{"formula": "unsupported (-111) nanosheet comprising 6 cationic layers of m-ZrO2 (P21/c)", "case": "bare, doped with 1 La for Zr and 1 F for O per 44 Å² cell, dopants in the second cation layer", "xc": "one-shot HSE06 on r2SCAN+rVV10 orbitals and geometries", "remark": "the same calculation in r2SCAN+rVV10 missed its lab check", "ΔE_seg referenced to the film's central layers (negative if exothermic) [eV per La]": -0.195}